Formula & Space group & System & Method & Result \\
\hline
SrAg2SnS4 & I222 & -1.6% uniaxial strain along [010] & HSE06 & maximum first-shell bond length around strontium 3.310 angstrom \\
Sr$_{2}$CuO$_{3}$ (distrontium copper trioxide) & Immm & - & r2SCAN & maximum first-shell bond length around strontium 2.639 angstrom \\
SrPd$_{5}$Ge$_{2}$ & Immm & under biaxial strain of +1.2% in the (001) plane & r2SCAN & maximum first-shell bond length around strontium 4.028 angstrom; ε$_{zz}$ (z normal to the (001) plane) -1.264 % \\
Sr2Nb2O7 & Cmc21 & -1% uniaxial strain along [100] & r2SCAN & maximum first-shell bond length around strontium 3.063 angstrom; mean transverse strain ε$_{trans}$ 0.414 % \\
Sr$_{4}$CuAg$_{3}$Zn$_{2}$ & Cm & under biaxial strain of -1% in the (001) plane & r2SCAN & maximum first-shell bond length around strontium 4.027 angstrom; ε$_{zz}$ (z normal to the (001) plane) 0.452 % \\
SrTiN$_{2}$O$_{8}$ & C2/c & under biaxial strain of -2.4% in the (100) plane & r2SCAN & maximum first-shell bond length around strontium 2.751 angstrom; ε$_{zz}$ (z normal to the (100) plane) 2.034 % \\
Sr2NbN3 & C2/c & -1% biaxial strain in the (001) plane & HSE06 & maximum first-shell bond length around strontium 2.861 angstrom; ε$_{zz}$ (z normal to the (001) plane) 0.671 % \\
ordered Ba$_{0.5}$Sr$_{0.5}$NiZnGe$_{2}$ & C222 & P = 8 GPa & r2SCAN & maximum first-shell bond length around strontium 3.287 angstrom; dilatation ΔV/V -8.619 % \\
Sr3Al2Ge2 & Immm & -0.75% biaxial strain in the (100) plane & r2SCAN & maximum first-shell bond length around strontium 3.609 angstrom; ε$_{zz}$ (z normal to the (100) plane) 0.250 % \\